DFT results

Calculations on VRu3Te6 in R-3 with PET-OMat-S (machine-learned potential) yield an E_f of -0.21 eV/atom.
Calculations on K2Sn3Te5 in C2/m with DFT (r2SCAN) yield an E_f of -0.58 eV/atom.
With PET-OMat-S (machine-learned potential), we obtain for Mg2B in P-3m1 an E_f of -0.05 eV/atom.
Calculations on PdCuGa in I4mm with BEEF-vdW (remark: doubtful: it includes the strain energy of another functional's geometry) yield an E_f of -0.30 eV/atom.
With hybrid DFT (HSE06), we obtain for SrZn2 in P63/mmc (remark: doubtful: it includes the strain energy of another functional's geometry) an E_f of -0.16 eV/atom.
Calculations on ordered K2.5Li0.5Sb in R-3m with DFT (PBEsol) yield an E_f of -0.43 eV/atom.
With optB86b-vdW, we obtain for Bi2SbTe in R-3m (remark: doubtful: it includes the strain energy of another functional's geometry) an E_f of -0.04 eV/atom.
Calculations on Ba2Au4AlGe3 in P-4m2 with hybrid DFT (HSE06) yield an E_f of -0.52 eV/atom.
Calculations on CdZn4S2Se3 in Imm2 with PET-OMat-S (machine-learned potential) yield an E_f of -0.71 eV/atom.
With DFT (PBEsol), we obtain for Co3Ni5 in P2/m an E_f of 0.00 eV/atom.
With DFT (PBEsol), we obtain for ZnCd3Ge2Pb2As8 in C2 an E_f of 0.01 eV/atom.
Calculations on Ba3Pd7In2 in C2/m with AM05 (remark: doubtful: it includes the strain energy of another functional's geometry) yield an E_f of -0.58 eV/atom.
With DFT (LDA), we obtain for Nb7Rh6 in R-3m (remark: doubtful: it includes the strain energy of another functional's geometry) an E_f of -0.37 eV/atom.
Calculations on Ta4Co3IrGe4 in R3m with optPBE-vdW (remark: doubtful: it includes the strain energy of another functional's geometry) yield an E_f of -0.14 eV/atom.
With SevenNet-0 (machine-learned potential), we obtain for Hf6MnVN2 in Amm2 an E_f of -0.75 eV/atom.
Calculations on Zr4V3N7 in R3m with DFT (r2SCAN) yield an E_f of -1.53 eV/atom.
Calculations on Mo5WIr4Ni2 in Cm with DFT (PBEsol) yield an E_f of -0.07 eV/atom.
Calculations on Hf4Ti3N7 in R3m with DFT (r2SCAN) yield an E_f of -1.88 eV/atom.
Calculations on BaSrCa2Au4In4 in C2/m with DFT (r2SCAN) yield an E_f of -0.73 eV/atom.
With vdW-DF-cx, we obtain for Cd8Zr3TiO16 in P2 (remark: doubtful: it includes the strain energy of another functional's geometry) an E_f of -2.29 eV/atom.
With DFT (PBEsol), we obtain for Co2N in P-31m an E_f of -0.05 eV/atom.
Calculations on HgMgTe2 in R3m with DFT (r2SCAN) yield an E_f of -0.62 eV/atom.
Calculations on Ti3VAl2C2 in P-3m1 with PET-MAD-S 1.6 (machine-learned potential) yield an E_f of -0.77 eV/atom.
With DFT (r2SCAN), we obtain for Zr2CoGa in P21/m an E_f of -0.45 eV/atom.
With PET-OMat-S (machine-learned potential), we obtain for La2CuPd5Al in Cm an E_f of -0.75 eV/atom.
With PET-OMat-S (machine-learned potential), we obtain for In5GaAl4P6Sb4 in Cm an E_f of -0.20 eV/atom.
With DFT (r2SCAN), we obtain for W2Ru6Si3Ge in I4mm an E_f of -0.37 eV/atom.
With PET-OMat-S (machine-learned potential), we obtain for CrFe5Al4 in P4/mmm an E_f of -0.26 eV/atom.
With DFT (r2SCAN), we obtain for ZrVSe4 in P21 (remark: doubtful: it includes the strain energy of another functional's geometry) an E_f of -0.98 eV/atom.
With SevenNet-l3i5 (machine-learned potential), we obtain for Y8In3GaO2 in Pm an E_f of -1.15 eV/atom.
Calculations on Tl3OAt in P63/mmc with DFT (PBEsol) yield an E_f of -0.59 eV/atom.
With DFT (PBEsol), we obtain for BeZn4Te5 in I-4 an E_f of -0.39 eV/atom.